First-principles data

formula & space group & case & theory & remark & result \\
\hline
Ni$_{8}$Zn & I4/mmm & uniaxially strained by -2% along [110] & DFT (PBEsol) & - & avg. transverse strain ε$_{T}$ 0.795 % \\
Sn$_{3}$ZrS$_{4}$Se$_{4}$ & P2/m & - & r²SCAN+D3(BJ) & - & formation energy -0.77 eV/atom \\
D019 MoCo$_{3}$ & - & -3% uniaxial deformation along [1$\bar{1}$00], cell otherwise fixed & DFT (PBEsol) & - & net spin moment 0.16 μ_B/atom \\
Ba$_{2}$SrY$_{3}$Ag$_{3}$Sn$_{3}$ & Imm2 & - & HSE12 & - & cell volume per atom 29.7 Å^3/atom \\
Ag$_{3}$Ga$_{2}$AlSeS$_{5}$ & P1 & - & HSE06 hybrid DFT & - & calculated minimum direct energy gap 2.411 eV \\
β-indium monoselenide & - & +2% uniaxial deformation along [0001], cell otherwise fixed & DFT-LDA & - & lowest q = 0 optical phonon frequency ν$_{opt}$ (minus sign if imaginary) 19.67 1/cm \\
Ru$_{7}$Rh$_{2}$Ni & P3m1 & biaxial ε$_{∥}$ = -4.5%, (0001) plane & MACE-MPA-0 (machine-learned potential) & - & strain energy E$_{s}$ 136.7 meV atom⁻¹; direction-averaged in-plane stress σ$_{ip}$ (positive for tension) -38.37 GPa \\
CdBiAsO$_{5}$ & P$\bar{1}$ & biaxial ε$_{∥}$ = -1.5%, (001) plane & DFT (PBEsol) & doubtful & hole effective mass (harmonic mean over directions) 2.183 m_e \\
CoNiAgCu & Pmm2 & uniaxially strained by +0.5% along [001] & DFT (PBEsol) & - & calculated bandgap energy 0.00 eV \\
Lu & P63/mmc & +1.5% uniaxial strain along [11-20], other dimensions held & r2SCAN meta-GGA & without LO-TO splitting & top zone-centre optical mode 127 1/cm \\
Ca$_{2}$CdTe$_{3}$ & Immm & - & DFT (PBEsol) & - & formation energy -1.14 eV/atom \\
rutile tin dioxide & P4$_{2}$/mnm & biaxial ε$_{∥}$ = -3%, (100) plane & AM05 & - & hole effective mass (harmonic mean over directions) 2.407 m_e; strain energy E$_{s}$ 18.77 meV atom⁻¹; direction-averaged in-plane stress σ$_{ip}$ (positive for tension) -8.006 GPa \\
ordered Ba$_{0.5}$Sr$_{0.5}$NbO$_{3}$ & Imm2 & cell parameters taken from BaSrTi$_{2}$O$_{6}$ & PBEsol+DMFT & - & largest lasting magnetic moment of any d shell in the paramagnetic regime 0.140 μB; largest equal-time local magnetic moment of any d shell 1.480 μB; mass enhancement factor 1.179 \\
Ta$_{4}$Rh & I4/m & biaxial ε$_{∥}$ = -3%, (001) plane & PBEsol+DMFT & - & calculated bandgap energy 0.00 eV \\
CdAlInS2Te2 & C2 & - & TPSS & - & calculated bandgap energy 1.32 eV \\
Cd3Bi2S2Cl8 & C2/m & - & SevenNet-l3i5+D3(BJ) (machine-learned potential) & - & cell volume per atom 26.2 Å^3/atom \\